At the r2SCAN+rVV10 level, the reaction GeH3C4H9(g) → GeH2C4H9* + H* (dissociative adsorption) at neighbouring atoms of two dimers in one row (bare Si and bare Si) on bare Si(001)-2×1 (simulation box cross-sectional area: 2.36 nm2) (remark: so low a frequency is only rough) shows a lower limit of the transition-state imaginary vibrational frequency of 98 cm⁻¹.